Calculated properties

compound, symmetry, theory, hole effective mass (harmonic mean over directions) [m_e]
LiYRhSb, "F-43m, no. 216", LDA, 0.297